Simulation summary

Within revTPSS, Ir3NiGeSi3 (Pm, #6) (remark: doubtful: it includes the strain energy of another functional's geometry) is found to have a formation energy of -0.61 eV atom⁻¹.
ordered LiTa0.5Nb0.5O3 (R3, #146) (+3% (0001) biaxial strain) was studied in PBE, where its strain along the (0001) plane normal equals -0.617 %.
NaAg4P2 (R-3m) was studied in PBEsol, where its volume per atom equals 18.5 Å3/atom.
Within MACE-MPA-0 (machine-learned potential), wurtzite HgTe (fixed CdTe cell) is found to have a minimum optical phonon frequency ω_min at the Γ point (imaginary modes negative) of 23.50 cm⁻¹.
Within PET-OMAD-S (machine-learned potential), Hf3ZrTi2N6 (Pm, #6) (-1.5% (001) biaxial strain) is found to have a volume per atom of 10.6 Å3/atom.
Within WC, Ba2ZrSnO6 (P4/mmm, #123) is found to have a volume per atom of 14.5 Å3/atom.
Within PET-OMAD-S+D3(BJ) (machine-learned potential), ordered WSe1.75Te0.25 (P3m1, #156) (-1% (0001) biaxial strain) is found to have a volume per atom of 19.0 Å3/atom.
Within MACE-MPA-0 (machine-learned potential), Y2HfSiO7 (Cm) is found to have a formation energy of -3.50 eV atom⁻¹.